crystal & symmetry & system & theory & remark & result \\
\hline
Cu$_2$ZnO$_4$ & Fd$\bar{3}$m & - & r²SCAN & - & highest magnetic moment on any atom 1.03 μ_B; magnetization 0.66 T; min(E$_{non}$-FM) − E$_{FM}$ 4 meV per magnetic atom \\
ScMoN$_2$ & Fd$\bar{3}$m & treated as non-magnetic & r²SCAN & - & ΔH$_f$ -1.3 eV atom⁻¹ \\
NbV$_2$Ga & Fm$\bar{3}$m & (100)-oriented surface & r²SCAN & may be polar & surface formation energy 2.6 J m-2 \\
Cu$_3$Si$_3$B$_2$ & P1 & treated as non-magnetic & r²SCAN & - & ΔH$_f$ 0.1 eV atom⁻¹ \\
SrLa$_2$ZnO$_5$ & Pnma & - & r²SCAN & - & density ρ 6.30 g/cm³; decomposition energy (negative if stable) 131 meV atom⁻¹; cohesive energy (E$_{coh}$) 5.76 eV atom⁻¹ \\
MgCr$_2$ZrTe$_5$ & P2$_1$/m & - & r²SCAN+rVV10 & - & ΔH$_f$ -0.7 eV atom⁻¹ \\
ZrTaV$_2$Se$_6$ & P6$_3$ & - & r²SCAN+rVV10 & - & highest magnetic moment on any atom 2.21 μ_B; magnetization 0.00 T; absolute spin polarisation at the Fermi level 0.00 %; min(E$_{non}$-FM) − E$_{FM}$ -34 meV per magnetic atom \\
AsSe2 & P21 & - & r²SCAN & - & net magnetization 0.0 μ_B/atom \\